Simulation summary

tetragonal LiVRuSi [P4/nmm] by r²SCAN => density 5.79 g/cm³, energy above competing phases 153 meV/atom, cohesive energy 4.70 eV/atom, states at Fermi level 0.33 per eV per atom
orthorhombic In2AlN3 [Cmc2_1] by HSE => lattice thermal conductivity along a at 300 K by the Boltzmann equation in HSE06 47.70 W/(m K), lattice thermal conductivity along b at 300 K by the Boltzmann equation in HSE06 54.31 W/(m K), lattice thermal conductivity along c at 300 K by the Boltzmann equation in HSE06 56.37 W/(m K), free path beyond which half of the heat is carried at 300 K by the Boltzmann equation in HSE06 403.2 nm, mean lattice thermal conductivity with one isotope of each element at 300 K by the Boltzmann equation in HSE06 53.09 W/(m K), share of the heat-carrying phonons' scattering that is by four-phonon collisions at 300 K by the Boltzmann equation in HSE06 3.6 %
cubic In7AlP8 [F-43m] by r2SCAN+rVV10 => density 4.52 g/cm³, energy above competing phases 9 meV/atom, cohesive energy 3.56 eV/atom
hexagonal GdCo3Ni2 [P6/mmm] by r²SCAN => magnetic moment 0.2 μB per atom
orthorhombic Ba4Au2Sn21 [Fmm2] by r²SCAN => shear modulus 15 GPa, Young's modulus 39 GPa
tetragonal TaMoN [P4/nmm] by GGA-PBEsol => magnetic moment 0.0 μB per atom
HfC [P63/mmc] by r²SCAN => formation energy -0.5 eV per atom; vs expt.: HfC (cubic, Fm-3m): formation enthalpy = -218.8 kJ/mol (298 K)
Sn(BF4)2 [P4/nnc] by HSE06+D3 => volume 15 Å³ per atom
Cu6Be2Si3 [Ibam], (211) surface by r²SCAN (remark: perhaps lowered by a distortion) => surface energy 0.9 J/m²
orthorhombic HgS [Pnma], temperature: 300 by derived from AMSET without the carriers' screening of phonons (r2SCAN's bands fitted to HSE06's, with spin-orbit coupling), and from the phonons' Boltzmann equation (r2SCAN+rVV10) => peak figure of merit with electrons at 900 K for the lattice scaled from 300 K 1.54
monoclinic RbTeO3 [C2/c] by r²SCAN => bulk modulus 61 GPa
trigonal GeMoN2S [P3m1] by r2SCAN with the gap of HSE06, with independent particles => highest principal refractive index at 1550 nm 3.15